Simulation summary

Crystal  Symmetry  Functional  Reflectivity (450 nm) [%]  Reflectivity (550 nm) [%]  Reflectivity (633 nm) [%]  Reflectivity (650 nm) [%]
intermetallic Au₃Zn₅  Cmmm, No. 65  r2SCAN meta-GGA  74  79  80  81
HfAu2Zn8  Immm  r2SCAN meta-GGA  63  63  62  63
lanthanum iron silicide LaFeSi₂  R-3m, No. 166  r2SCAN meta-GGA  42  44  47  48
BaBiSb  P21/m  r2SCAN+rVV10  47  49  47  46
ruthenium hafnium germanide Ru₂HfGe  Fm-3m, No. 225  r2SCAN meta-GGA  45  52  51  51
cesium silver palladium fluoride Cs₂AgPdF₆  Fm-3m, No. 225  r2SCAN meta-GGA  26  21  6  5
intermetallic CaMg₁₁Al  C2/m, No. 12  r2SCAN meta-GGA  85  84  84  84
RhS₆Te₂  C2/m, No. 12  r2SCAN+rVV10  41  38  37  36
intermetallic AgZn₄Ga  C2/m, No. 12  r2SCAN meta-GGA  78  78  79  79
AmCuOTe  P4/nmm, No. 129  r2SCAN meta-GGA  32  25  20  19
Pd6CuIn  P4/mmm  r2SCAN meta-GGA  58  64  65  65
intermetallic Y₄NiIr₂  R-3m, No. 166  r2SCAN meta-GGA  39  48  53  54
intermetallic Zr₂Ir₂Au  P4/mbm, No. 127  r2SCAN meta-GGA  46  53  51  51
palladium sulfide Pd₁₃S₃  Fd-3m, No. 227  r2SCAN meta-GGA  50  51  57  56
intermetallic ScAl₇  Fm-3m, No. 225  r2SCAN meta-GGA  74  76  77  78
calcium platinum zinc antimonide Ca₂Pt₄ZnSb₃  P-4m2, No. 115  r2SCAN meta-GGA  42  48  52  53
intermetallic Sr₃Pd₈Pt  R-3m, No. 166  r2SCAN meta-GGA  52  57  58  58
intermetallic SrAg₉Al₂  I4₁/amd, No. 141  r2SCAN meta-GGA  74  82  86  87
intermetallic Ti₃Ni₄Zn₂  P-3m1, No. 164  r2SCAN meta-GGA  56  51  51  50
intermetallic ErCd₂  P6/mmm, No. 191  r2SCAN meta-GGA  43  48  59  60
S₅SeSn₄  C2/m, No. 12  r2SCAN+rVV10  35  34  30  29
intermetallic CaZn₅  P6/mmm, No. 191  r2SCAN meta-GGA  62  65  59  58
intermetallic Sr₂Zn₃Ga  Cm, No. 8  r2SCAN meta-GGA  54  63  63  62
intermetallic La₃Mg₄Ni₄  Immm, No. 71  r2SCAN meta-GGA  58  59  61  61
intermetallic Ti₂MoPt  Fm-3m, No. 225  r2SCAN meta-GGA  65  67  58  57
MgTi8S16  P-3m1  r2SCAN+rVV10  26  41  38  39
intermetallic Ba₃Zn₂Sn₂  C2/m, No. 12  r2SCAN meta-GGA  40  46  43  43
intermetallic Zr₄Ti  Ibam, No. 72  r2SCAN meta-GGA  57  58  57  58
perovskite-type BPrRh₃  -  r2SCAN meta-GGA  56  52  54  54
intermetallic Ta₅Mo  P2/m, No. 10  r2SCAN meta-GGA  50  49  50  51
YRh2Ge  I4/mmm  r2SCAN meta-GGA  47  51  53  53
intermetallic BaMg₉Rh₂  I4₁/amd, No. 141  r2SCAN meta-GGA  64  63  66  66